DFT results

## ZnCdO2 in Cm
B1WC results
alloy formation enthalpy from the P63mc parent compounds ZnO and CdO: 7.915 meV atom⁻¹

## LiIrBi2O6 in R3, substitutional Ge on the Bi site (site 2 of 2), 1 of 6 replaced
r2SCAN+SOC results
remark: doubtful: it includes the strain energy of another functional's geometry
energy of substitution: -0.5 eV